Calculated properties

CoFe (Pm-3m) (in tension along [111], other stresses relaxed) was studied in DFT-PBEsol, where its interatomic distance of the most elongated Co-Fe neighbor pair at 12.5% strain in tension equals 2.730 Å, its interatomic distance of the most elongated Co-Fe neighbor pair at 15% strain in tension equals 2.790 Å and its interatomic distance of the most elongated Co-Fe neighbor pair at 17.5% strain in tension equals 2.851 Å.